crystal, symmetry, case, theory, result
WSiC2, #160, -, PET-OMAD-S (machine-learned potential), lowest zone-centre optic mode frequency (negative when imaginary) 130.1 cm⁻¹
CuSi2N3, Cmc21, "(110) surface, 9.5 Å film", r2SCAN meta-GGA, computed VBM–CBM gap 2.4 eV
CdSnS3, #160, -, DFT-LDA, N(E) within ~0.2 eV of E_F 0.255 states/eV per atom
PdZnAl4(11-20), #166, 6.2 Å slab, DFT (PBEsol), mean nearest-neighbor separation 2.535 Å; z_max − z_min of the slab's atomic positions 4.429 Å; minimum interatomic distance 2.498 Å